Simulation summary

r2SCAN predicts that Tm2O2(CN2) (space group P-3m1, No. 164) (600 K) has a median mean free path of heat carriers of 12 nm, a median phonon group velocity (heat-carrying modes) of 2.6 km/s and a median relaxation time τ of the heat carriers of 4.2 ps.
r2SCAN predicts that Y2Ag2Se3S (space group Cm) (at 300 K) has a median mean free path of heat carriers of 22 nm, a median phonon group velocity (heat-carrying modes) of 1.9 km/s and a median relaxation time τ of the heat carriers of 12 ps.
r2SCAN predicts that Ti2GaN (space group P63/mmc, No. 194) (300 K) has a median mean free path of heat carriers of 38 nm, a median phonon group velocity (heat-carrying modes) of 3.7 km/s and a median relaxation time τ of the heat carriers of 11 ps.
r2SCAN gives Ce4O4S3 (space group Pbam, No. 55) (600 K) a median mean free path of heat carriers of 8.7 nm, a median phonon group velocity (heat-carrying modes) of 2.3 km/s and a median relaxation time τ of the heat carriers of 3.7 ps.
r²SCAN+rVV10 gives wurtzite GaSb (300 K) a median mean free path of heat carriers of 260 nm, a median phonon group velocity (heat-carrying modes) of 2.1 km/s and a median relaxation time τ of the heat carriers of 140 ps.
r2SCAN gives MgHfWO6 (space group P42nm, No. 102) (600 K) a median mean free path of heat carriers of 14 nm, a median phonon group velocity (heat-carrying modes) of 2.9 km/s and a median relaxation time τ of the heat carriers of 3.3 ps.
r2SCAN gives PdCrSnO6 (space group P42nm, No. 102) (300 K) a median mean free path of heat carriers of 59 nm, a median phonon group velocity (heat-carrying modes) of 3.7 km/s and a median relaxation time τ of the heat carriers of 14 ps.
r2SCAN gives Ca2Mg2GeSi (space group P4mm, No. 99) (300 K) a median mean free path of heat carriers of 26 nm, a median phonon group velocity (heat-carrying modes) of 3.2 km/s and a median relaxation time τ of the heat carriers of 7.6 ps.